[r²SCAN+rVV10] rearranged hydroxylated (OH-terminated) hexagonal La2O3(0001) surface at an adsorbed HCl coverage of 6.7 nm⁻², 1.20 nm² cell (remark: a rebuilt layer, which a real surface needn't reach; from a provisional projection): mean Cl-La ICOHP (added Cl bonded to 3 La) = -2.03 eV, mean Cl-La bond order ICOBI (added Cl bonded to 3 La) = 0.30